Calculated properties

With r²SCAN+rVV10, we obtain for SnSe (P3m1) (on the lattice of SnS) a DOS near E_F (about ±0.2 eV) of 0.099 states/eV per atom.

With PBEsol, we obtain for MoMgZn2 (P4/mmm) (on the lattice of MoAgZn2) a DOS near E_F (about ±0.2 eV) of 0.460 states/eV per atom, an average band velocity magnitude at E_F of 5.792 10⁵ m/s, a direction-averaged Drude plasma frequency of 5.952 eV, an in-plane Drude plasma frequency of 6.487 eV, a bare c-axis plasma frequency ω_p,c of 4.704 eV and a direction-averaged ρλ of 9.507 10⁻¹⁶ Ω m².

Calculations on NbZrC (P3m1) with LDA yield a DOS near E_F (about ±0.2 eV) of 0.909 states/eV per atom and an average band velocity magnitude at E_F of 2.963 10⁵ m/s.

Calculations on V4N (Cmmm) with r²SCAN+rVV10 yield a DOS near E_F (about ±0.2 eV) of 0.497 states/eV per atom.

With BLYP, we obtain for AgVGe (P4/nmm) a DOS near E_F (about ±0.2 eV) of 0.761 states/eV per atom.

With r²SCAN+rVV10, we obtain for VPd2Au (P4/mmm) a DOS near E_F (about ±0.2 eV) of 0.835 states/eV per atom and an average band velocity magnitude at E_F of 4.323 10⁵ m/s.

Calculations on Nb6Cu3Ag (Amm2) with rev-vdW-DF2 yield a DOS near E_F (about ±0.2 eV) of 0.625 states/eV per atom.

With HSE06, we obtain for Ti2PtAu (P4/mmm) a DOS near E_F (about ±0.2 eV) of 0.802 states/eV per atom and an average band velocity magnitude at E_F of 4.823 10⁵ m/s.